DFT results

Formula; Symmetry; Case; Functional; RPBE-calculated hydrogen adsorption energy ΔE_H* [eV]
trigonal PtAuGa₂(110) slab; P3̄m1; -; RPBE; 0.14
Ni2ZnSn; Fm-3m; (110) surface, slab: large; RPBE; -0.253